Simulation summary

Compound, Space group, Case, Method, Remark, Result
"polar orthorhombic (Pca21) HfO2 with Al on 12.5% of the cation sites, Ce on 6.25% of the cation sites and compensating vacancies on 3.12% of the O sites", -, "stress-free, one quasi-random Hf26Al4Ce2O62 cell, uniform polarization reversal with the polar and spacer layers swapping roles", r²SCAN+rVV10, this method missed its lab check; real films switch at far lower fields, "theoretical intrinsic coercivity from the steepest slope of the polarization-reversal path, forward 8.5 MV/cm; intrinsic coercive field from the maximum slope of the switching path, backward 4.3 MV/cm"
otherwise H-covered 3C-SiC(001)-2×1, -, "band of the bend of SiH bonded to two C and Si (the lower in wavenumber of 2 such; one mode per cell) at the reacting site after the step C2H2(g) → C2H2* (at the two atoms of one dimer (bare Si and bare Si)), 1.5 nm² cell", r²SCAN+rVV10, "not checked against measurements; the product may have lower forms; less sure, as it couples to atoms that were held", surface-normal component of the infrared intensity per cell 0.2 km/mol
fragmentation [PBr]⁺ → [P]⁺ + Br (gas phase), -, -, ωB97M-V//ωB97X-D3(BJ), not checked against measurements, fragmentation energy at 0 K 4.14 eV
the reaction IrCp(CO)2(g) + 23/4 O2(g) → Ir(s) + 5 CO2(g) + 2 CO(g) + H2(g) + 3/2 H2O(g), -, -, r²SCAN+rVV10//rev-vdW-DF2, "this method missed its lab check, putting depositions too far uphill", "electronic energy of reaction -22.42 eV; reaction free energy ΔG(T = 200 °C, p_i = 1 bar for each gas) -24.12 eV; reaction free energy ΔG(T = 300 °C, p_i = 1 bar for each gas) -24.45 eV; reaction free energy ΔG(T = 400 °C, p_i = 1 bar for each gas) -24.79 eV"
gaseous In(O)Me, -, name: methyloxoindium, ωB97M-V//ωB97X-D3(BJ), not checked against measurements, ionization energy without geometry relaxation 8.66 eV; adiabatic ionization energy 8.40 eV; EA_ad 0.80 eV; negative-ion vertical detachment energy 1.77 eV
h-boron nitride, P6_3/mmc, "ruthenium interstitial (Ru_i), under the most favourable growth conditions for the dopant, Δμ_Ru = 0 eV relative to the elemental phase", r²SCAN+rVV10 with HSE06 band edges, a lower state may be missing; not checked against measurements, charge-state +1 formation energy (E_F at the VB maximum) 2.20 eV; charge-state 0 formation energy (E_F at the VB maximum) 4.90 eV; charge-state -1 formation energy (E_F at the VB maximum) 9.51 eV; charge-state -2 formation energy (E_F at the VB maximum) 14.42 eV; ΔH_f (E_F = E_VBM + E_g/2) 4.90 eV
[Ba(NH3)(OH)(H2O)6]⁺ dissolved in water, -, "distorted square antiprismatic, singlet", B3LYP-D4/C-PCM with no outer waters, -, largest harmonic vibrational wave number ν̃ 3847 cm-1
bond scission of adsorbed ZnI2 that gives ZnI* and I* on molybdenum (110), -, -, rev-vdW-DF2, "this method missed its lab check; a bond is so stretched that an adsorbate may be little more than its pieces; the barrier may be far too high, as the path may not begin at the reactant's lowest pose; the path may not begin at the reactant's pose; no saddle, as the path falls straight to the products", E_a along the proposed path (from the adsorbed reactant) 0.77 eV